According to r2SCAN ΔSCF on HSE06 geometries, a Ga atom (bonded to 4 N at 1.95 to 1.96 Å; 3.4 Å from the defect's centre; 4.2 Å into the Al0.25Ga0.75N from the interface at the Ga face (0001) of GaN) (the lower in binding energy of 2 such) at interstitial H (charge +1; 5.3 Å into the Al0.25Ga0.75N from the interface at the Ga face (0001) of GaN) in a stack of pseudomorphic Al0.25Ga0.75N on GaN(0001) (remark: atoms' shifts narrowly missed their lab check; one small model of the interface; the alloy is an ordered stand-in; includes this model's interface dipole) has a core-level Ga 2p binding-energy shift (relative to the mean line inside the GaN without the defect) of 0.42 eV.
At the r2SCAN ΔSCF level, the Mo_Ga defect in GaP (charge -1, atom: Ga with 4 P at 2.36 to 2.37 Å, 3.8 Å from the defect) (remark: such values missed their lab check, which had only other elements; one k-point can split like atoms by about 0.3 eV) shows a core-level Ga 2p binding-energy shift (relative to the perfect crystal) of -0.47 eV, an initial-state part of the Ga 2p shift (relative to the perfect crystal) of -0.36 eV and a final-state (screening) part of the Ga 2p shift (relative to the perfect crystal) of -0.11 eV.
At the HSE06 ΔSCF on r2SCAN geometries level, a Ga atom (with a share of the trapped electrons; neighbours O at 1.86, 1.87 and 1.92 Å; nearest metal Ga at 2.43 Å; 2.77 Å from the defect) at an O vacancy (charge 0; the missing O was bonded to 3 Ga; nearest metals Ga at 1.4 Å, Ga at 2.2 Å, Ga at 2.8 Å, Zn at 3.3 Å and Ga at 3.3 Å) in amorphous Ga-Zn oxide (Ga:Zn = 2:1) (remark: not checked against measurements; a learned potential made the glass) shows a core-level Ga 2p binding-energy shift (relative to its element's mean in the defect-free film) of -0.74 eV.
At the HSE06 ΔSCF on r2SCAN geometries level, a Ga atom (neighbours O at 1.83, 1.84, 1.84 and 1.92 Å; nearest metal Ga at 2.81 Å; 3.63 Å from the defect) at interstitial H (charge +1; as a hydroxyl; nearest metals Ga at 2.3 Å, Ga at 2.4 Å, Ga at 2.7 Å, Ga at 2.9 Å and Ga at 3.0 Å) in a-GaZnO (Ga:Zn = 5:1) (remark: not checked against measurements; a learned potential made the glass; without the cell's charged background, about 0.2 eV higher per unit of positive charge) shows a core-level Ga 2p binding-energy shift (relative to its element's mean in the defect-free film) of -0.25 eV.
At the HSE06 ΔSCF on r2SCAN geometries level, a Ga atom (neighbours O at 1.83, 1.90, 2.12 and 2.24 Å; H at 1.58 Å; nearest metal Ga at 2.88 Å; 1.58 Å from the defect) at an O vacancy holding two H (charge +2; as one H on metal and a hydroxyl; the missing O was bonded to 3 Ga; nearest metals Ga at 1.9 Å, Ga at 2.2 Å, Ga at 2.3 Å, In at 3.5 Å and Ga at 3.7 Å) in amorphous In-Ga oxide (In:Ga = 1:5) (remark: not checked against measurements; a learned potential made the glass; without the cell's charged background, about 0.2 eV higher per unit of positive charge) shows a core-level Ga 2p binding-energy shift (relative to its element's mean in the defect-free film) of 0.17 eV.
According to LAK ΔSCF on r2SCAN geometries, a Ga atom (with a share of the trapped electrons; neighbours O at 1.92, 1.97 and 2.11 Å; nearest metal Ga at 2.85 Å; 3.16 Å from the defect) at interstitial H (charge -1; as a hydroxyl; nearest metals Ga at 2.5 Å, Ga at 2.5 Å, Ga at 2.7 Å, Ga at 3.2 Å and Ga at 3.2 Å) in amorphous Ga2O3 (remark: not checked against measurements; a learned potential made the glass; metals trap two of the electrons; without the cell's charged background, about 0.2 eV higher per unit of positive charge) has a core-level Ga 2p binding-energy shift (relative to its element's mean in the defect-free film) of -1.07 eV.
At the HSE06 ΔSCF on r2SCAN geometries level, a Ga atom (neighbours O at 1.85, 1.92, 1.94 and 2.00 Å; H at 1.70 Å; nearest metal Ga at 2.90 Å; 1.7 Å from the defect) at interstitial H (charge -1; as H on metal; nearest metals Ga at 1.7 Å, Zn at 1.8 Å, Ga at 2.7 Å, Ga at 3.1 Å and In at 3.2 Å) in amorphous multicomponent oxide with In, Ga and Zn cations in a mole ratio of 2:3:1 (remark: not checked against measurements; a learned potential made the glass; usually not the lowest form at this charge; without the cell's charged background, about 0.2 eV higher per unit of positive charge) shows a core-level Ga 2p binding-energy shift (relative to its element's mean in the defect-free film) of -0.11 eV.
At the LAK ΔSCF on r2SCAN geometries level, a Ga atom (with a share of the trapped electrons; neighbours O at 1.90, 1.92 and 1.94 Å; nearest metal In at 2.65 Å; 1.74 Å from the defect) at an O vacancy with one H 3.2 Å away (charge -1; as H on metal; the missing O was bonded to 1 In and 2 Ga; the metals nearest to the vacant site are In at 1.7 Å, Ga at 1.7 Å, Ga at 2.2 Å, Ga at 2.6 Å and Ga at 3.5 Å) in a-InGaO (In:Ga = 1:1) (remark: not checked against measurements; a learned potential made the glass; metals trap two of the electrons, and in HSE06 such forms are almost never as stable as charge +1; includes a lasting rearrangement of the glass; without the cell's charged background, about 0.2 eV higher per unit of positive charge) shows a core-level Ga 2p binding-energy shift (relative to its element's mean in the defect-free film) of -0.56 eV.
At the LAK ΔSCF on r2SCAN geometries level, a Ga atom (neighbours O at 1.77, 1.83, 1.85 and 2.10 Å; nearest metal Ga at 2.79 Å; 2.94 Å from the defect) at an O vacancy (charge +2; the missing O was bonded to 3 Ga; nearest metals Ga at 2.3 Å, Ga at 2.3 Å, Ga at 2.9 Å, Zn at 3.0 Å and Ga at 3.0 Å) in amorphous multicomponent oxide with In, Ga and Zn cations in a mole ratio of 1:4:1 (remark: not checked against measurements; a learned potential made the glass; includes a lasting rearrangement of the glass; without the cell's charged background, about 0.2 eV higher per unit of positive charge) shows a core-level Ga 2p binding-energy shift (relative to its element's mean in the defect-free film) of 0.48 eV.
At the LAK ΔSCF on r2SCAN geometries level, the metal atom (of those within 4 Å) whose 1s level changes most at interstitial H (charge +1) in amorphous multicomponent oxide with In, Ga and Zn cations in a mole ratio of 1:3:2 (remark: not checked against measurements; a learned potential made the glass; without the cell's charged background, about 0.2 eV higher per unit of positive charge; some sites include a lasting rearrangement of the glass) shows a core-level Ga 2p binding-energy shift (relative to its element's mean in the defect-free film, mean over 15 sites where that is Ga) of 0.39 eV, a core-level Ga 2p binding-energy shift (relative to its element's mean in the defect-free film, lowest of 15 sites where that is Ga) of -0.04 eV, a core-level Ga 2p binding-energy shift (relative to its element's mean in the defect-free film, highest of 15 sites where that is Ga) of 0.81 eV, a core-level In 3d binding-energy shift (relative to its element's mean in the defect-free film, mean over 5 sites where that is In) of 0.22 eV, a core-level In 3d binding-energy shift (relative to its element's mean in the defect-free film, lowest of 5 sites where that is In) of -0.06 eV and a core-level In 3d binding-energy shift (relative to its element's mean in the defect-free film, highest of 5 sites where that is In) of 0.44 eV.